{"formula": "Sc2Mn3Al9", "sg": "Cmcm", "xc": "r2SCAN", "net magnetic moment μ [Bohr magnetons per atom]": 0.54}